DFT results

Task: estimate the DFT-PBEsol result for Ge$_2$InLa$_2$ (P4/mbm) (structure optimized with r2SCAN).
Answer: v$_F$ (Fermi-surface average) 4.38 ×10⁵ m/s